Calculated properties

D019 Fe₃Sn [P6₃/mmc, #194], shear strain of +5.4% between the [112̄0] and [0001] directions
functional: hybrid DFT (HSE06)
calculated energy band gap: 0.00 eV

BaSr2AlO [P4/mmm]
functional: revTPSS
calculated energy band gap: 0.00 eV

Mg₂Zn₃Se₃S₂ [Cm, #8]
functional: hybrid DFT (HSE06)
calculated energy band gap: 3.09 eV

zinc-blende GaAs [F4̄3m, #216], +3% uniaxial strain parallel to [001]
functional: r2SCANh
calculated energy band gap: 1.25 eV
experiment: unstrained GaAs (F-43m): band gap = 1.42 eV (300 K, bulk)

In₄Al₂P₃Sb₃ [P3m1, #156]
functional: hybrid DFT (HSE06)
calculated energy band gap: 0.15 eV

InAl₄PAs₄ [Imm2, #44]
functional: optB88-vdW
calculated energy band gap: 1.23 eV

Ir₇Al [Fm3̄m, #225]
functional: optB86b-vdW
calculated energy band gap: 0.00 eV

AgLi₂PS₄ [I4̄2m, #121]
functional: rSCAN
calculated energy band gap: 2.45 eV

Zn₂TiO₄ [P3̄m1, #164]
functional: GW (G0W0 from HSE06)
calculated energy band gap: 5.24 eV
experiment: Zn2TiO4 (cubic inverse spinel, Fd-3m): optical gap = 3.56 eV (direct Tauc plot, phase assigned within multiphase powder, diffuse reflectance Tauc plot)

NaLaLiInCl₆ [R3, #146]
functional: DFT (PBEsol)
calculated energy band gap: 3.02 eV

Cr3Si-type V₃Ge, [110] axis strained by +2.4%, remaining dimensions unchanged
functional: hybrid DFT (HSE06)
calculated energy band gap: 0.00 eV
experiment: unstrained V3Ge (A15, Pm-3n): band gap = 0 eV (a metal, no gap)

ScAgAl [P6̄m2, #187]
functional: DFT (r2SCAN)
calculated energy band gap: 0.00 eV

NbMo6 [R-3m]
functional: HSE12s
calculated energy band gap: 0.00 eV

MgHf₂N [C2/m, #12]
functional: HISS
calculated energy band gap: 0.00 eV

AgScSe₂ [I4̄2d, #122]
functional: DFT-LDA
calculated energy band gap: 1.57 eV

WMoPtAl9 [P312]
functional: DFT-LDA
calculated energy band gap: 0.00 eV

LaSnO [P4/nmm, #129]
functional: hybrid DFT (HSE06)
calculated energy band gap: 0.00 eV

BaSrCa₂O₂Te₂ [P3m1, #156]
functional: B3PW91
calculated energy band gap: 3.15 eV

ZrAuLi₂ [Pmm2, #25]
functional: HSEsol+SOC
calculated energy band gap: 0.00 eV

Nb₃Mo₂ [I4/mmm, #139]
functional: DFT-LDA
calculated energy band gap: 0.00 eV

ZnSiN₂ [P3m1, #156], -0.75% uniaxial strain parallel to [112̄0]
functional: DD-PBE0
calculated energy band gap: 2.12 eV

Ca₂Mn₂Ge₂C [C2/m, #12]
functional: DFT (r2SCAN)
calculated energy band gap: 0.00 eV

TiNbCu₄Al₂ [Pmm2, #25]
functional: GAM
calculated energy band gap: 0.00 eV

Pt₂AsTe [P6̄m2, #187]
functional: DFT (PBEsol)
calculated energy band gap: 0.00 eV